tetragonal Al3Ru2Ti in P4/mmm, constrained to the TiCo2Al3 lattice | vdW-DF-cx | electronic DOS in a window of about ±0.2 eV centered on the Fermi energy 0.785 states/eV per atom
trigonal HfNbTe6Zr in P3m1 | HSE03 | electronic DOS in a window of about ±0.2 eV centered on the Fermi energy 0.383 states/eV per atom
CoSnSi in F-43m, on the lattice of CoAlSi | PBEsol | electronic DOS in a window of about ±0.2 eV centered on the Fermi energy 0.340 states/eV per atom | average Fermi velocity 7.883 10⁵ m/s | largest single-site spin moment (m_max) 0.000 Bohr magnetons | polarization-averaged intraband plasma energy 6.526 eV | bulk resistivity × MFP, directional mean 9.477 10⁻¹⁶ Ω m²
orthorhombic Ti3W in Cmcm | PBEsol | electronic DOS in a window of about ±0.2 eV centered on the Fermi energy 1.516 states/eV per atom
Pd2Cu3In in P-62m, on the lattice of Au2Cu3In | HSE06 | electronic DOS in a window of about ±0.2 eV centered on the Fermi energy 0.281 states/eV per atom
Si3C2 in Cm, +0.8% biaxial strain in the (001) plane | LDA | electronic DOS in a window of about ±0.2 eV centered on the Fermi energy 0.152 states/eV per atom
NiAu4In in P4/mmm | r2SCAN (remark: doubtful) | electronic DOS in a window of about ±0.2 eV centered on the Fermi energy 0.454 states/eV per atom
Cu in Fm-3m, +2% uniaxial strain along [110], other dimensions held | HISS | electronic DOS in a window of about ±0.2 eV centered on the Fermi energy 0.212 states/eV per atom | average Fermi velocity 15.49 10⁵ m/s
tetragonal AuV8 in I4/mmm, (001) in-plane biaxial strain of +2% | PBEsol | electronic DOS in a window of about ±0.2 eV centered on the Fermi energy 1.026 states/eV per atom | elastic strain energy 9.515 meV per atom | average in-plane normal stress (+ tensile, − compressive) 5.703 GPa
tetragonal MoSi2Ti5 in P-4m2 | PBEsol | electronic DOS in a window of about ±0.2 eV centered on the Fermi energy 1.370 states/eV per atom | modulus of rigidity (Hill average) 61.83 GPa | polycrystalline Young's modulus (Hill) 164.1 GPa | elastic modulus C11 250.1 GPa | elastic modulus C12 123.8 GPa | elastic modulus C13 94.83 GPa
trigonal Ga3NiSc2 in P3m1 | r²SCAN+rVV10 | electronic DOS in a window of about ±0.2 eV centered on the Fermi energy 0.546 states/eV per atom
cubic NiSiTa in F-43m | PBEsol | electronic DOS in a window of about ±0.2 eV centered on the Fermi energy 0.745 states/eV per atom | average Fermi velocity 3.787 10⁵ m/s | modulus of rigidity (Hill average) 79.31 GPa | polycrystalline Young's modulus (Hill) 210.5 GPa | elastic modulus C11 305.1 GPa | elastic modulus C12 151.4 GPa
tetragonal Au2Nb2Ti in I4/mmm, constrained to the Nb2VAu2 lattice | r²SCAN-L | electronic DOS in a window of about ±0.2 eV centered on the Fermi energy 0.916 states/eV per atom
Ir7Zn in Fm-3m | r2SCAN (remark: doubtful) | electronic DOS in a window of about ±0.2 eV centered on the Fermi energy 0.690 states/eV per atom
rhombohedral PtSr2Zn in R3m | MS1 | electronic DOS in a window of about ±0.2 eV centered on the Fermi energy 0.573 states/eV per atom | average Fermi velocity 5.192 10⁵ m/s
tetragonal AsBaMn in P4/nmm, constrained to the BaMnP lattice | r2SCAN | electronic DOS in a window of about ±0.2 eV centered on the Fermi energy 0.747 states/eV per atom | electron spin polarization in an energy window around EF 13.69 % | largest single-site spin moment (m_max) 3.189 Bohr magnetons
tetragonal CrH2Ti2 in I4/mmm | r2SCAN | electronic DOS in a window of about ±0.2 eV centered on the Fermi energy 0.610 states/eV per atom
tetragonal MoNiSi2 in P4/nmm | LDA (VWN) | electronic DOS in a window of about ±0.2 eV centered on the Fermi energy 0.233 states/eV per atom
PtTe2 in P-3m1 | rSCAN | electronic DOS in a window of about ±0.2 eV centered on the Fermi energy 0.386 states/eV per atom | average Fermi velocity 5.153 10⁵ m/s
orthorhombic molybdenum trisulfide in Imma | TASK | electronic DOS in a window of about ±0.2 eV centered on the Fermi energy 0.592 states/eV per atom
CaAgYZn in P4mm | r2SCAN (remark: doubtful) | electronic DOS in a window of about ±0.2 eV centered on the Fermi energy 0.567 states/eV per atom
LaRhGa6 in P4/mmm | r2SCAN | electronic DOS in a window of about ±0.2 eV centered on the Fermi energy 0.311 states/eV per atom
trigonal C2MoSi in P3m1 | HSE06 | electronic DOS in a window of about ±0.2 eV centered on the Fermi energy 0.287 states/eV per atom
Y3Fe2Hg in P4/mmm | TASK (remark: not the ground state) | electronic DOS in a window of about ±0.2 eV centered on the Fermi energy 1.186 states/eV per atom | electron spin polarization in an energy window around EF -53.94 % | largest single-site spin moment (m_max) 2.757 Bohr magnetons